Calculated properties

When YScIn2Al2N6 in P3m1, #156 (2/2 SL) is calculated with GGA-PBEsol, the mass density is 6.188 g cm⁻³, the average nearest-neighbor distance is 2.203 Å, the lattice parameter along the a axis is 3.176 Å, the cell parameter along the c axis is 30.80 Å, the avg. distance from Sc to its 6 NNs is 2.229 Å and the avg. distance from Y to its 6 NNs is 2.325 Å.
When ZrBr2Cl2 in P2, #3 (2/2 SL) is calculated with PBE+D3(BJ), the mass density is 3.530 g cm⁻³, the average nearest-neighbor distance is 2.466 Å, the lattice parameter along the a axis is 6.566 Å, the cell parameter along the b axis is 7.663 Å, the cell parameter along the c axis is 12.29 Å and the conventional unit cell angle β is 101.4 degrees.